Calculated properties

We ran r2SCAN on r2SCAN+rVV10 geometries on a C atom (in C2H8NSi; bonded to 3 H and N; one of 2 alike) of the adsorbed product of the step O-SiH(NMe2)2* → O-SiH2(NMe2)* + MeN=CH2 (earlier: SiH(NMe2)3 binds at O-H and loses NMe2 as HNMe2) on silanol-terminated SiO₂ (α-cristobalite, (101) face) with 4.9 single ≡Si–OH sites per nm² (coverage 0.61 per nm²) (remark: the product may have lower forms) and found that its Bader charge of C (ground state) is 0.28 e, its Bader charge of C (with the core hole, counting its charge) is -0.78 e, its adsorbate's gain of Bader electrons with the core hole (which overstates the charge transfer) is 0.08 and its range of the initial-state C 1s shifts over the like atoms (highest less lowest) is 0.29 eV. When a C atom (bonded to 3 H and Si; one of 3 alike) of intact adsorbed SiMe3(OEt) on pristine Ru(0001) (coverage 0.99 per nm²) is calculated with r2SCAN on r2SCAN+rVV10 geometries (remark: at best metastable, as a reacted form is lower; the hole is probably overscreened in this small cell; a charge-transfer final state, so the main line may lie higher), the Bader charge of C (with the core hole, counting its charge) is -1.41 e and the adsorbate's gain of Bader electrons with the core hole (which overstates the charge transfer) is 0.52. When a C atom (in C3H9Si; bonded to 3 H and Si; one of 3 alike) of reacted SiMe3Cl (split into C3H9Si (on O) and Cl (on Mo)) on Mo(110) with half a monolayer of O adsorbed at three-fold hollows in a (2×1) pattern (coverage 0.89 per nm²) is calculated with r2SCAN on r2SCAN+rVV10 geometries (remark: other products may be lower), the Bader charge of C (ground state) is -0.78 e, the Bader charge of C (with the core hole, counting its charge) is -1.44 e, the adsorbate's gain of Bader electrons with the core hole (which overstates the charge transfer) is 0.25 and the range of the initial-state C 1s shifts over the like atoms (highest less lowest) is 0.15 eV.